DFT results

[rev-vdW-DF2] Zr(C2H4)Cp2Cl adsorbed on Al-terminated D023-ZrAl3(110): shortest interfacial C–Al bond, adsorbate C to surface Al = 2.08 angstrom, shortest interfacial Cl–Al bond, adsorbate Cl to surface Al = 2.38 angstrom, longest Zr-C bond length in the adsorbate = 2.56 angstrom, largest C-C bond length inside the adsorbate = 1.49 angstrom, internal Zr-Cl bond length of the adsorbate = 2.73 angstrom
[rev-vdW-DF2] CH₃CCHC(CH₂)O adsorbed on η2-CuAl(001) terminated by Al and Cu (axes b < c < a): shortest interfacial C–Al bond, adsorbate C to surface Al = 2.03 angstrom, shortest interfacial O–Al bond, adsorbate O to surface Al = 1.80 angstrom, largest C-C bond length inside the adsorbate = 1.50 angstrom, internal C-O bond length of the adsorbate = 1.30 angstrom